G0W0@HSE06 with spin-orbit coupling run on SrSb2 (P21/m), start: HSE06 finished: G0W0 class margin = 0.31 eV, E_inv (G0W0, negative for inverted bands) = -0.85 eV